[r²SCAN] As substituting for Si at the Σ5 (210)[001] symmetric tilt grain boundary in diamond-cubic Si, substituting on the most open Si site, charge 0, one solute atom per 0.99 nm² (remark: not checked against measurements; a carrier is delocalized, so it depends on the cell's size): energy of the segregated solute minus that of the solute on a substitutional site in bulk Si = 0.03 eV